{"compound": "(111)-stacked superlattice of perovskite-structured SrTiO₃ and SrHfO₃", "system": "alternating 2 and 2 cation planes, zero stress, space group Pc", "method": "HSE06 on r²SCAN+rVV10 geometries", "remark": "not checked against measurements", "calculated band gap [eV]": 4.19}
{"compound": "SiO₂(101) (α-cristobalite, 4.9 single silanols/nm²)", "system": "band of the Si-O stretch of OH bonded to Si (mixed with the motion of the slab's own bonds; one mode per cell) at the reacting site after the step O-HfCl3* + H2S → O-HfCl2(SH)* + HCl (earlier: HfCl4 binds at O-H and loses Cl as HCl), 1.6 nm² per periodic cell", "method": "r²SCAN+rVV10", "remark": "not checked against measurements; the product may have lower forms", "infrared intensity (per cell, field normal to the surface) [km/mol]": 53}
{"compound": "o-HfO₂ (Pca2₁, polar)", "system": "0% biaxial strain relative to the polar phase's (101) plane, lowest-energy orientation for this phase", "method": "r²SCAN+rVV10", "remark": "not checked against measurements", "shortest edge of the pseudocubic cell [Å]": 5.019, "middle edge of the pseudocubic cell [Å]": 5.043, "longest edge of the pseudocubic cell [Å]": 5.231}
{"compound": "a-In–Ga–Zn–O with cation ratio In:Ga:Zn = 3:1:2", "system": "Zn atom (neighbours O at 1.95, 1.99, 2.00, 2.07 and 2.46 Å; nearest metal Ga at 2.94 Å; 2.47 Å from the defect) at interstitial H (charge +1; as a hydroxyl; nearest metals Zn at 2.5 Å, Ga at 2.5 Å, In at 2.6 Å, In at 2.8 Å and In at 2.9 Å)", "method": "r²SCAN", "remark": "not checked against measurements; a learned potential made the glass; without the cell's charged background, about 0.2 eV higher per unit of positive charge; with the core hole its sign may differ", "initial-state Zn 1s binding-energy shift (relative to its element's mean in the defect-free film) [eV]": 0.26, "initial-state Zn 1s binding-energy shift (relative to the same atom without the defect) [eV]": 0.71}
{"compound": "ScRh3C", "space_group": "Pm-3m", "system": "r2SCAN structure", "method": "LAK", "remark": "its Fermi surface is small, so slight doping could change this greatly", "ballistic conductance per area (across the (001) plane) [×10¹⁵ S/m²]": 0.0464, "ballistic conductance per area (across the (110) plane) [×10¹⁵ S/m²]": 0.0420, "ballistic conductance per area (across the (111) plane) [×10¹⁵ S/m²]": 0.0421}
{"compound": "oxygen vacancy (V_O) in amorphous indium gallium zinc oxide with In:Ga:Zn = 1:1:2", "system": "structure 5, 162 atoms per cell, EF = EC, μ = ½E(O₂)", "method": "HISS", "remark": "a learned potential made the glass; not checked against measurements", "formation energy at the most stable site (charge +2) [eV]": 3.81, "formation energy at the most stable site (charge 0) [eV]": 3.07}
{"compound": "the reaction SiClOCH3* → CH3O* + SiCl* on Si-terminated NbSi2(10-12)", "method": "r²SCAN+rVV10//rev-vdW-DF2", "remark": "not checked against measurements", "reaction energy (each species adsorbed separately) [eV]": -0.66}
{"compound": "an O vacancy near the interface of GeO2 on Ge(001)", "system": "3.5 Å into the amorphous GeO2 from interface 2, at a site bonded to 2 Ge", "method": "r²SCAN", "remark": "one site in one model; the same calculation in HSE06 missed its lab check", "effective correlation energy U (charge +1) [eV]": -0.40, "effective correlation energy U (charge 0) [eV]": 1.65, "effective correlation energy U (charge -1) [eV]": 0.26}
{"compound": "Mg substituting for Ru at the Σ3 (112)[1-10] symmetric tilt grain boundary in CsCl-type RuAl", "system": "4.59 solute atoms per nm²", "method": "LAK + Landauer transport", "remark": "the same calculation in r2SCAN missed its lab check on pure metals' clean boundaries; the solute changed the boundary's structure; may not be converged", "specific resistance added to the clean boundary's [fΩ m²]": 1.12, "specific resistance [fΩ m²]": 1.82, "mean electron reflection probability [%]": 71.3, "Landauer conductance per area [×10¹⁵ S/m²]": 0.3915}
{"compound": "aqueous-phase scission of the silicon–oxygen bond in Si(OH)₃-OSiH₃ (a molecular model for SiO₂) by the F⁻ ion", "system": "plus 2 explicit H2O, etchant conc. 1 M, proceeding associatively", "method": "ωB97M-V/C-PCM//B3LYP-D4", "remark": "this method missed its lab check", "Gibbs energy of the reactant complex relative to the separated reactants (25 °C) [kJ/mol]": -9.0, "Gibbs energy of the first transition state relative to the separated reactants (Si-F forms, 25 °C) [kJ/mol]": 19.7, "Gibbs energy of the intermediate relative to the separated reactants (adduct, 25 °C) [kJ/mol]": 5.1, "Gibbs energy of the second transition state relative to the separated reactants (Si-O breaks, 25 °C) [kJ/mol]": 40.3, "Gibbs energy of the product complex relative to the separated reactants (25 °C) [kJ/mol]": 8.3}
{"compound": "aqueous cleavage of the Si-N bond of Si(NH2)3-NHSiH3 (a cluster model of silicon nitride) by acetic acid", "system": "plus 3 explicit H2O, etchant conc. 1 M, proceeding associatively", "method": "PBE0-D3(BJ)/SMD//B3LYP-D4", "remark": "this method missed its lab check; the change with temperature is unreliable; probably overstates the barrier, as another protonated group would leave first; ωB97M-V's Si-N barriers are far below those from measured etch rates", "log10 of the Eyring rate per bond in s⁻¹ (80 °C, 1 mol/L of etchant)": -0.5}
{"compound": "a-InGaZnO₄ cooled at a rate of 270 × 10¹² K/s", "system": "O atom (bonded to 3 In at 2.11 to 2.13 Å), pristine, quenched model 5", "method": "LAK on r²SCAN geometries", "remark": "such values missed their lab check; a learned potential made the glass", "quadrupole coupling C_Q of ¹⁷O [MHz]": 5.34}
{"compound": "Si–O bond cleavage in Si(OSiH₃)₂(OH)-OH (a cluster model of SiO₂) by HF₂⁻ in aqueous solution", "system": "plus 3 explicit H2O, etchant conc. 1 M, proceeding associatively", "method": "PBE0-D3(BJ)/SMD//B3LYP-D4", "remark": "this method missed its lab check; the change with temperature is unreliable", "log10 of the Eyring rate per bond in s⁻¹ (80 °C, 1 mol/L of etchant)": 2.8}
{"compound": "H-containing amorphous SiOCN (11 at.% H, simulated as Si₄₀O₄₀N₁₈C₁₀H₁₄)", "system": "reaction Si-N + HCl → Si-Cl + H-N of one molecule with one Si-N bond, one representative bond, length 1.81 Å, reacting Si center with 2 O and 2 N neighbors, departing N with 3 Si at 106° and 127° relative to the bond", "method": "r²SCAN on r²SCAN+rVV10 geometries", "remark": "not checked against measurements; the glass is a bond-switching model", "energy of the molecule beside the bond before it reacts (relative to the free gas and the empty glass) [eV]": 0.22}
{"compound": "interstitial H in amorphous In-Zn oxide (In:Zn = 1:1)", "system": "162-atom sample no. 2", "method": "r²SCAN + transition-state theory", "remark": "a learned potential made the glass; the activation energy is too high, to judge by measurements", "activation energy of the defect's diffusivity (charge +1, 100 to 400 °C) [eV]": 1.03, "log10 of the diffusivity's Arrhenius prefactor in cm²/s (charge +1, 100 to 400 °C)": -2.6}
{"compound": "ordered Hf₀.₅Zr₀.₅O₂", "space_group": "Cmmm", "system": "In_Zr center", "method": "DD-RSH-CAM", "remark": "a lower state may be missing; this method missed its lab check on levels", "zero phonon line (electron capture at charge 0) [eV]": 5.05, "relaxation energy (electron capture at charge 0) [eV]": 1.60, "mean phonon energy (electron capture at charge 0) [meV]": 48, "lower bound on the Huang Rhys factor (electron capture at charge 0)": 33.5, "classical barrier to nonradiative capture (electron capture at charge 0) [eV]": 1.86, "emission peak if radiative (electron capture at charge 0) [eV]": 3.45}
{"compound": "C11b MoSi₂", "system": "Mn_Mo center", "method": "PBEsol", "remark": "not checked against measurements", "lowest principal value of the elastic dipole (positive if it expands the crystal) [eV]": -9.4, "middle principal value of the elastic dipole (positive if it expands the crystal) [eV]": -5.9, "highest principal value of the elastic dipole (positive if it expands the crystal) [eV]": -5.9}
{"compound": "amorphous In-Ga oxide (In:Ga = 1:1)", "system": "O atom (bonded to 2 In and 1 Ga; 2.35 Å from the defect) at an O vacancy (charge 0; the missing O was bonded to 1 In and 3 Ga; nearest metals In at 1.5 Å, Ga at 1.6 Å, Ga at 2.7 Å, Ga at 2.7 Å and Ga at 3.1 Å)", "method": "LAK on r²SCAN geometries", "remark": "such values missed their lab check; a learned potential made the glass; includes a lasting rearrangement of the glass", "quadrupole coupling C_Q of ¹⁷O [MHz]": 5.74}
{"compound": "clean TiN(100) slab", "system": "surface Ti atom (bonded to H and 5 N; 0.1 Å above the adsorbate-free surface's top heavy atom) beside reacted HBr (split into Br (on Ti) and H (on Ti)), θ = 0.86 nm⁻²", "method": "PBEsol ΔSCF on r²SCAN+rVV10 geometries", "remark": "its lab check passed, but had no case like this; its calibration, in a metal, may not carry over; other products may be lower", "core-level Ti 2p3/2 binding energy (from the Fermi level, calibrated to one measured line) [eV]": 454.88}
{"compound": "CH₃C(CH₂)O on the (0001) surface of ruthenium", "method": "r²SCAN+rVV10//rev-vdW-DF2", "remark": "the same calculation in rev-vdW-DF2 missed its lab check", "formation energy (against CH4(g), H2O(g) and H2(g)) [eV]": 1.91}
{"compound": "unimolecular gas-phase decomposition of HfCl(NH₂)₃ to HfCl(NH₂)₂ + NH₂", "method": "ωB97M-V//ωB97X-D3(BJ)", "remark": "not checked against measurements", "bond dissociation energy at 0 K [eV]": 4.66}
{"compound": "perovskite BaZrO3", "system": "(110) film at +2% biaxial strain, space group Ibam, pseudocubic axes a ≤ b", "method": "r²SCAN+rVV10", "remark": "not checked against measurements", "lattice constant a [Å]": 4.208, "lattice constant b [Å]": 4.208, "lattice constant c [Å]": 4.278, "volume per formula unit [Å³]": 75.71, "mean bond angle at the anions that join octahedra [degrees]": 176.3, "largest deviation of a cell angle from 90° [degrees]": 1.9}
{"compound": "a-In–Ga–Zn–O with cation ratio In:Ga:Zn = 1:3:2", "system": "Zn atom (bonded to 4 O at 1.91 to 2.11 Å), pristine, quenched model 4", "method": "LAK on r²SCAN geometries", "remark": "such values missed their lab check; a learned potential made the glass", "quadrupole coupling C_Q of ⁶⁷Zn [MHz]": 23.7}
{"compound": "a-Ga-Zn-O (cation ratio Ga:Zn = 1:5)", "system": "Zn atom (bonded to 4 O; 3.47 Å from the defect) at an O vacancy (charge 0; the missing O was bonded to 4 Zn; nearest metals Zn at 1.4 Å, Zn at 1.9 Å, Zn at 1.9 Å, Ga at 3.3 Å and Zn at 3.5 Å)", "method": "HSE06 on r²SCAN geometries", "remark": "such values missed their lab check; a learned potential made the glass", "quadrupole coupling C_Q of ⁶⁷Zn [MHz]": 15.9}
{"compound": "Si(001)-2×1 with Cl termination", "system": "reaction AsH3(g) + Cl* → AsH2* + HCl(g) (exchange with a surface group; the two bonds swap partners) at a surface Ge atom next to Si, A_cell = 2.36 nm²", "method": "HSE06-D3(BJ)//r²SCAN+rVV10", "remark": "not checked against measurements; includes a rearrangement after desorption", "desorption energy of the gaseous product [eV]": -0.17}
{"compound": "O⁻ + MnCl₂⁺ ion-pair channel of gas-phase MnOCl₂ under electron impact", "method": "B2GP-PLYP-D3(BJ)//ωB97X-D3(BJ)", "remark": "not checked against measurements; spin-contaminated", "thermochemical threshold energy at 0 K [eV]": 11.18}
{"compound": "splitting of chemisorbed SiI₂ into adsorbed SiI and an iodine adatom on Si-terminated Mo₃Si(110)", "method": "r²SCAN+rVV10//rev-vdW-DF2", "remark": "not checked against measurements", "reaction energy (each species adsorbed separately) [eV]": -0.19}
{"compound": "splitting of chemisorbed CHC into adsorbed C2 and a hydrogen adatom on Si-terminated NiSi₂(111)", "method": "r²SCAN+rVV10//rev-vdW-DF2", "remark": "the same calculation in rev-vdW-DF2 missed its lab check", "activation barrier from the adsorbed reactant [eV]": 1.29}
{"compound": "second transition state in the aqueous cleavage of the Ti-O bond of Ti(OH)3-OTi(OH)3 (a cluster model of TiO2) by HF2⁻ with NH4⁺", "system": "3 further explicit waters, etchant at 1 mol/L, its parts already together, a path on which the metal first binds the new group; at this point: Ti-F forms", "method": "B3LYP-D4/C-PCM", "Ti-O distance (bond to the leaving group) [Å]": 1.831, "magnitude of the imaginary frequency [cm-1]": 80, "Ti-F distance (forming bond) [Å]": 2.891, "angle between the forming bond and the bond to the leaving group [degrees]": 80}
{"compound": "β-Ga₂O₃", "space_group": "C2/m", "system": "Ag_Ga center, at the Ga site with 6 O neighbors (average distance 2.00 Å), spin moment 1 μB in the +1 charge state and 2 μB in the 0 charge state", "method": "HISS", "mass-weighted displacement ΔQ between the charge states (+1/0) [amu^½ Å]": 1.98, "largest displacement of an atom between the charge states (+1/0) [Å]": 0.15}
{"compound": "the aqueous reaction HF + Si(OSiH3)4 → SiF(OSiH3)3 + SiH3(OH)", "system": "undissociated molecules at 1 mol/L in pure water, no explicit solvent", "method": "PBE0-D3(BJ)/SMD//B3LYP-D4", "remark": "checked against only a few measurements; the continuum hydrates HF too weakly", "Gibbs energy of reaction at 25 °C [kJ/mol]": -21.9}
{"compound": "Ag", "system": "Hf_Ag center", "method": "RPBE", "remark": "the same calculation in PBEsol missed its lab check", "isotropic principal value of the elastic dipole (positive if it expands the crystal) [eV]": 0.9}